Relaxed structures from a DFT study of Ge on Si's site near the interface of SiO2 on Si3N4

They can include metastable forms and reference structures, such as a clean host or a free molecule. Learned potentials proposed many of the starting structures, and made any amorphous part.

A periodic cell (GeH22N162O150Si193, charge -1, net moment 1 μB), relaxed in HSE06:
528
Lattice="11.3 11.3 0 -11.3 11.3 0 0.0291 0.0511 25.4063" pbc="T T T"
O 8.451 8.888 0.05
O -5.003 10.151 0.131
Si -4.432 8.633 0.234
O 6.34 10.198 0.172
O -2.275 5.902 0.343
N 1.822 6.564 0.317
Si 6.9 8.674 0.283
Si -8.081 9.732 0.301
Si 3.216 9.78 0.32
O -0.824 10.616 0.338
N -0.59 7.91 0.437
O 10.537 10.602 0.355
O -2.279 17.207 0.37
N 1.806 17.772 0.357
N -0.563 19.173 0.453
Si -1.688 2.217 0.701
Si -1.664 13.562 0.709
O 5.016 6.025 0.818
N -7.095 8.374 0.805
N 4.225 8.457 0.833
O 5.011 17.224 0.791
N 1.672 9.332 0.886
N 1.69 20.561 0.885
Si 1.119 1.942 1.001
O -0.242 2.881 0.968
O -0.215 14.262 0.956
Si 3.457 3.876 1.123
N -7.523 11.146 1.077
N 3.783 11.193 1.11
Si 1.153 13.336 1.074
Si 6.141 16.099 1.085
Si -5.21 16.153 1.067
N -3.001 3.083 1.309
Si -5.791 10.928 1.271
Si 5.511 10.937 1.308
N -2.997 14.413 1.284
Si 3.486 15.14 1.343
O 2.539 2.56 1.419
Si -1.272 6.628 1.388
Si -1.285 17.924 1.419
N -5.044 12.365 1.589
N 6.267 12.362 1.656
O 2.554 13.858 1.693
N 5.095 14.83 1.744
N -6.245 14.851 1.661
N -4.663 7.976 1.825
Si 1.548 6.146 1.895
N 6.645 8.022 1.869
Si -0.688 11.142 1.897
Si 10.631 11.131 1.918
N 9.253 12.148 1.86
N -2.045 12.193 1.855
N -0.081 5.523 1.98
N -0.088 16.819 2.013
Si 1.531 17.44 1.979
Si -3.542 12.923 2.068
Si 7.777 12.898 2.115
N 0.699 0.871 2.249
N 2.719 4.948 2.247
N 0.67 12.2 2.23
N -4.17 5.291 2.424
Si -6.255 8.434 2.369
Si 5.042 8.464 2.388
N 2.722 16.273 2.352
N -4.201 16.609 2.419
Si 1.31 9.211 2.573
Si 1.313 20.497 2.58
Si -5.816 13.508 2.661
Si 5.525 13.48 2.75
Si -3.247 3.902 2.806
N -6.09 10.075 2.792
N 5.209 10.1 2.834
Si -3.282 15.218 2.783
Si -3.889 6.931 2.942
N -2.138 7.111 2.888
H -1.021 9.062 2.939
N -0.316 9.788 2.866
Si -7.546 11.034 2.866
Si 3.757 11.05 2.896
N -2.147 18.408 2.908
H -1.017 20.343 2.947
N -0.308 21.064 2.875
Si -3.907 18.242 2.954
N 1.484 7.557 3.054
N 1.484 18.848 3.087
Si -0.289 4.62 3.422
N -4.261 13.882 3.386
N 7.083 13.871 3.441
H 3.625 6.931 3.46
N -8.905 10.186 3.514
N 2.384 10.205 3.519
Si -0.325 15.923 3.457
H 3.611 18.233 3.47
N -7.019 12.596 3.583
N 0.915 3.426 3.702
N -1.783 3.854 3.732
N -6.886 7.502 3.683
N 4.408 7.52 3.693
N 4.303 12.596 3.653
N -1.822 15.16 3.725
Si 0.724 1.705 3.824
Si 2.425 4.247 3.767
Si 0.706 13.004 3.838
N 0.873 14.735 3.752
Si 2.377 15.547 3.86
H -1.557 1.883 4.096
H -1.584 13.149 4.077
N -0.819 1.305 4.463
Si -1.628 6.711 4.518
N -0.836 12.597 4.462
Si -1.648 18.015 4.539
N -0.121 5.99 4.628
N -4.468 7.377 4.572
N 6.829 7.38 4.59
N 2.442 5.668 4.671
Si 1.361 6.914 4.681
N 2.415 16.975 4.741
N -0.14 17.3 4.651
Si 1.34 18.222 4.729
N -9.333 12.447 4.911
N 1.953 12.451 4.918
N 3.452 3.531 4.95
N 3.422 14.832 5.012
N -2.85 5.552 5.105
Si -6.05 7.208 5.15
Si -9.402 10.724 5.095
Si 1.891 10.723 5.1
Si -7.769 13.171 5.077
Si 3.518 13.171 5.117
N -2.861 16.852 5.127
Si 5.243 7.213 5.153
H -3.905 13.769 5.189
H 7.43 13.777 5.199
Si -2.247 4.022 5.446
Si -2.276 15.311 5.441
N 0.325 10.416 5.677
N 0.331 21.717 5.674
N -2.026 7.776 5.835
Si -1.016 11.61 5.782
Si 10.289 11.614 5.778
Si 3.308 4.985 5.916
Si -3.504 6.845 5.908
N -3.249 14.004 5.944
Si -3.517 18.146 5.926
N -2.036 19.076 5.853
N 4.864 5.67 6.012
N 8.077 14.019 5.961
Si 3.31 16.297 5.965
N 4.872 16.967 6.015
N 1.872 7.681 6.186
N -8.228 10.142 6.239
N 3.064 10.142 6.247
N 1.859 19 6.218
N -2.377 10.68 6.271
N 8.925 10.684 6.271
H -0.443 16.268 6.341
H -0.422 4.987 6.354
H -5.747 10.668 6.419
H 5.548 10.671 6.428
N -6.232 8.272 6.55
N -1.109 4.303 6.648
N 5.064 8.277 6.552
N -1.118 15.571 6.633
N -7.116 12.837 6.664
N 4.173 12.833 6.694
Si -7.941 8.524 6.794
Si 3.354 8.517 6.783
Si -2.002 9.08 6.881
Si -2.008 20.385 6.889
Si -7.02 11.135 6.96
Si 4.274 11.129 6.973
N -0.571 0.847 7.323
N 2.28 5.157 7.337
N -0.572 12.148 7.324
N -4.29 6.552 7.385
Si 0.354 10.638 7.38
N 2.287 16.473 7.38
Si -5.515 16.573 7.422
Si 5.8 16.571 7.422
N -4.303 17.854 7.4
Si 0.355 21.937 7.377
Si -3.833 13.787 7.538
Si 7.476 13.792 7.545
N -5.236 14.844 7.644
N 6.068 14.842 7.648
Si 1.835 6.781 7.713
N -3.602 9.157 7.73
N 7.69 9.164 7.733
Si -3.318 10.89 7.741
Si 7.98 10.896 7.74
Si 1.837 18.096 7.744
Si -4.968 8.13 7.839
Si 6.322 8.136 7.842
N -0.54 9.281 7.946
N -4.502 12.166 7.911
N 6.799 12.172 7.915
N -0.542 20.583 7.95
N -9.667 11.505 8.138
N 1.63 11.507 8.144
Si -6.62 13.845 8.071
Si 4.681 13.847 8.087
Si -1.039 3.794 8.237
Si -1.043 15.087 8.23
N 0.592 3.153 8.272
N 3.163 7.683 8.312
N 0.593 14.455 8.272
N 3.174 18.993 8.326
Si 0.537 1.491 8.409
Si 0.533 12.792 8.412
N -2.366 2.716 8.505
N -2.373 14.012 8.496
Si 1.966 4.064 8.609
Si 1.962 15.364 8.63
N -7.085 10.847 8.69
N 4.214 10.844 8.702
N 4.898 5.539 8.842
N 4.916 16.843 8.842
N 0.591 6.945 8.921
N -8.03 14.383 8.868
N 3.273 14.391 8.885
N 0.592 18.254 8.944
N -2.424 11.159 9.183
N 8.877 11.159 9.181
Si -5.636 11.67 9.226
Si 5.664 11.671 9.23
Si 0.247 8.595 9.287
Si 0.241 19.905 9.297
Si 4.296 7.014 9.428
Si -8.704 10.968 9.425
Si 2.594 10.967 9.431
Si 4.308 18.314 9.433
N -5.672 8.143 9.457
N 5.615 8.146 9.455
N -1.073 4.86 9.581
Si -1.892 12.756 9.571
Si 9.414 12.754 9.572
N -1.073 16.157 9.573
H -6.023 16.285 9.599
H 5.287 16.283 9.599
N -6.204 13.158 9.697
N 5.097 13.157 9.708
N 1.695 9.543 9.859
N 1.694 20.848 9.861
N -0.207 1.261 9.967
N -0.213 12.566 9.969
H -1.908 4.809 10.143
N 1.721 4.836 10.143
H -1.937 16.166 10.091
Si 0.256 5.741 10.187
N 1.709 16.129 10.164
Si 0.249 17.039 10.196
N -4.833 10.65 10.292
N 6.468 10.647 10.292
Si -7.734 13.595 10.402
Si 3.565 13.594 10.413
Si -3.249 11.18 10.671
Si 8.054 11.178 10.669
N -8.888 12.291 10.661
N 2.407 12.292 10.666
Si -5.422 9.136 10.834
Si 5.871 9.136 10.832
N -0.39 8.672 10.88
N -0.391 19.981 10.891
N 3.869 6.49 11.025
H -2.499 7.033 11.036
N -2.858 12.875 10.971
N 8.448 12.873 10.971
N 3.871 17.787 11.026
H -2.494 18.338 11.031
Si 2.933 5.02 11.336
Si 2.931 16.319 11.345
Si 0.657 0.854 11.364
Si 0.65 12.156 11.367
Si 1.175 9.206 11.454
Si 1.18 20.509 11.458
N -7.634 14.771 11.702
N 3.667 14.772 11.711
N -0.124 6.248 11.828
Si -1.322 7.532 11.76
N -0.127 17.55 11.834
Si -1.323 18.836 11.764
O -4.241 8.744 11.914
O 7.054 8.74 11.91
N -6.816 9.162 11.905
N 4.478 9.164 11.905
N -2.591 10.759 12.227
N 8.708 10.754 12.225
Si -7.528 7.63 12.309
Si 3.769 7.631 12.308
N -10.342 10.672 12.269
N 0.947 10.67 12.265
N 2.043 8.012 12.391
N 2.046 19.312 12.392
Si -2.217 12.472 12.482
Si 9.087 12.466 12.482
N -0.507 1.585 12.589
N -0.513 12.89 12.592
O 2.237 5.413 12.765
O 2.239 16.718 12.774
Si 1.159 6.612 12.923
O -5.707 16.027 12.945
O 5.601 16.03 12.942
Si 1.159 17.916 12.927
Si -3.852 9.934 12.997
Si 7.442 9.931 12.991
N -5.203 11.055 13.025
N 6.092 11.054 13.022
N -1.688 8.16 13.313
Si -6.675 10.231 13.304
Si 4.617 10.232 13.303
Si -6.787 14.823 13.253
Si 4.521 14.828 13.255
N -1.695 19.454 13.317
H -1.114 8.971 13.516
O -8.02 11.114 13.503
O 3.268 11.11 13.505
H -1.126 20.268 13.524
O -5.901 13.53 13.586
O 5.403 13.532 13.587
N -6.638 7.048 13.749
N 4.654 7.047 13.748
O -3.264 12.944 13.657
O 8.036 12.94 13.653
Si -9.58 10.743 13.786
Si 1.707 10.74 13.784
Si -5.286 5.958 13.914
O -3.841 6.75 13.886
Si -4.791 12.441 13.945
Si 6.509 12.439 13.942
Si -5.3 17.252 13.921
O -3.852 18.038 13.893
Si 0.116 1.871 14.133
Si 0.113 13.177 14.134
O 1.154 3.094 14.231
O 1.163 14.393 14.213
O 0.84 6.881 14.501
Si -2.884 7.937 14.518
O 0.843 18.189 14.505
Si -2.896 19.23 14.516
O 3.58 3.714 14.612
N -3.726 9.439 14.649
N 7.569 9.434 14.639
O -10.342 11.874 14.609
O 0.943 11.87 14.608
O 3.588 15.022 14.613
O 1.51 9.424 14.667
O 1.529 20.728 14.672
N -6.444 9.54 14.888
N 4.852 9.539 14.885
O -1.067 2.096 15.184
Si -6.775 7.914 15.238
Si 4.517 7.914 15.238
O -1.057 13.426 15.198
O -5.089 5.162 15.322
O -5.118 16.455 15.332
Si 2.231 3.288 15.44
Si 1.529 8.021 15.449
Si 2.232 14.592 15.428
O -4.902 11.829 15.458
O 6.398 11.825 15.454
Si 1.539 19.325 15.453
Si -5.016 10.192 15.63
Si 6.285 10.187 15.618
O 3.048 7.63 15.819
O 3.057 18.927 15.824
O -2.18 7.75 15.957
O -2.199 19.048 15.959
O -5.661 7.395 16.325
O 5.624 7.39 16.329
O -8.889 13.179 16.275
O 2.401 13.179 16.257
O 1.535 4.371 16.478
O 1.535 15.681 16.46
Si -4.959 5.968 16.713
Si -4.986 17.259 16.725
Si -1.071 1.967 16.787
Si -1.065 13.279 16.8
O -0.806 17.091 16.837
O -0.779 5.809 16.866
O 0.824 8.242 16.874
O 0.828 19.546 16.876
Si -1.993 6.798 17.249
O -5.177 9.979 17.242
O 6.145 9.96 17.226
O 8.74 12.833 17.158
O -2.561 12.874 17.173
Si -2.014 18.083 17.24
O 0.081 0.962 17.281
O -3.47 6.106 17.339
O 0.075 12.249 17.276
O -3.49 17.391 17.336
Si 0.209 4.654 17.417
Si -9.614 12.199 17.403
Si 1.682 12.189 17.382
Si 0.212 15.968 17.401
O -0.744 3.366 17.476
O -9.339 10.576 17.506
O 1.968 10.57 17.488
O -0.704 14.659 17.513
O 5.481 16.418 17.74
O -5.846 16.422 17.763
Si 1.229 9.239 18.104
Si 1.214 20.547 18.107
O 4.678 14.091 18.384
Si 7.967 13.069 18.545
O -6.65 14.102 18.471
Si -5.477 10.779 18.631
Si 5.824 10.759 18.607
Si -3.347 13.105 18.556
O 7.274 14.534 18.593
O -4.054 14.56 18.611
O -1.642 7.523 18.667
O -0.195 9.691 18.736
O -4.471 12.004 18.697
O 6.823 11.989 18.693
O 2.259 12.866 18.738
Si 5.804 15.202 18.738
O -1.653 18.804 18.657
O -0.213 20.977 18.745
O -6.927 11.472 18.816
O 4.374 11.46 18.754
O -9.054 12.865 18.769
Si -5.526 15.224 18.786
O 0.577 5.012 18.929
O 0.583 16.385 18.9
Si 3.824 12.937 19.137
O 2.104 8.374 19.184
Si -7.501 12.941 19.214
O 2.095 19.69 19.191
Si -1.311 8.854 19.56
Si -1.339 20.135 19.554
O -2.273 12.818 19.716
O 9.045 12.76 19.696
O -2.731 9.584 19.778
O 8.543 9.567 19.764
O -5.254 9.835 19.934
O 6.018 9.813 19.909
O -5.578 15.943 20.216
O 5.739 15.924 20.172
O 3.834 17.862 20.221
O 3.805 6.545 20.309
Si 0.72 4.952 20.537
Si 2.477 7.471 20.51
Si 0.733 16.265 20.503
Si 2.5 18.767 20.482
O 3.916 13.401 20.678
O 1.84 15.109 20.724
O 1.841 3.828 20.811
Si 7.346 9.823 20.846
O -7.442 13.372 20.765
O 1.258 6.451 20.906
Si -3.921 9.836 20.862
O 1.308 17.735 20.919
O -0.685 8.772 21.064
Si 4.84 16.908 21.085
O -0.729 20.034 21.065
Si 4.825 5.6 21.17
Si -2.341 12.299 21.247
Si 8.922 12.274 21.237
O -0.659 4.518 21.324
O -0.649 15.841 21.291
O -3.635 11.321 21.5
O 7.614 11.315 21.468
Si 3.129 14.537 21.514
Si 3.093 3.214 21.629
O 10.176 11.332 21.62
O -1.061 11.385 21.585
O 2.819 8.504 21.711
O 2.86 19.757 21.72
O 4.013 4.488 22.037
O -5.504 6.526 21.978
O 5.822 6.515 22.021
O -4.021 8.691 22.004
O 7.259 8.702 22.001
O -2.344 13.712 22.043
O 8.863 13.706 21.993
O 3.996 15.832 21.96
Si -0.453 9.994 22.143
Si -0.495 21.246 22.152
O 1.117 10.328 22.365
O 1.087 21.549 22.36
Si -1.286 3.477 22.451
Si -1.267 14.857 22.47
O -0.102 2.461 22.847
O 2.651 13.759 22.819
Si -4.475 7.384 22.876
Si 6.819 7.414 22.914
O -8.73 13.735 22.915
Si -9.134 9.207 22.965
Si 2.176 9.259 22.98
O -0.021 13.994 23.008
O -3.207 6.449 23.269
O -3.182 17.806 23.286
O -1.194 9.526 23.495
O -1.175 20.757 23.529
O -1.984 4.263 23.692
Si 1.402 14.243 23.69
O -1.98 15.635 23.697
Si 1.216 2.685 23.752
O 1.208 8.256 23.8
O 1.46 15.92 23.758
O 1.271 19.441 23.801
O 3.771 6.828 23.935
O 3.68 17.841 24.014
O -8.095 9.827 24.055
O 3.202 9.899 24.073
O 1.061 4.185 24.296
Ge 2.392 5.545 24.252
Si -2.95 5.33 24.432
N -5.181 7.781 24.387
N 6.186 7.833 24.441
Si -2.971 16.681 24.445
Si 2.547 16.802 24.594
H -1.744 13.119 24.746
H 9.487 13.079 24.74
O 1.256 1.501 24.879
O 1.499 13.197 24.922
O 3.515 4.339 25.003
O -4.366 4.752 25.026
O -4.383 16.099 25.022
Si -6.585 7.165 25.135
Si 4.716 7.249 25.137
Si -1.349 9.296 25.084
Si -1.316 20.588 25.126
O 3.358 15.537 25.2
O -2.868 8.899 25.329
Si 1.076 8.045 25.393
Si 1.085 19.288 25.394
